corundum (Al2O3), C_O-Hf_Al complex, charge 0, spin 1/2, about C1 symmetry, nucleus: Al with 5 O at 1.83 to 2.09 Å and 1 C at 1.94 Å, 1.94 Å from the atom with the most spin by PBEsol on HSE06 geometries => ²⁷Al CQ -11.7 MHz, N↑ − N↓ in the atom's Voronoi cell 0.011 electrons
AlN, C_N-C_N complex, charge -1, spin 1/2, about Cs symmetry, nucleus: Al with 3 N at 1.90 to 1.91 Å and 1 C at 1.96 Å, 4.71 Å from the atom with the most spin by r²SCAN on HSE06 geometries (remark: the sign means little, as η is near 1) => ²⁷Al CQ 1.33 MHz